r2SCAN meta-GGA gives cleavage fracture on a (111) plane decorated with Cd_Rh substitutional defects in metallic rhodium (Rh) in Fm-3m, no. 225 (4.0 Cd atoms/nm² (1 per 4 primitive surface cells), charge-neutral supercell, cleaved between atomic layers 2.19 Å apart) (remark: this method missed its lab check; r2SCAN probably overstates the clean faces' magnetism) a change in the relaxed work of separation per Cd atom (its segregation energy from the crystal to the new surface, negative if it embrittles) of -1.18 eV and a relative change in the relaxed work of separation (from the pure crystal's) of -16.7 %.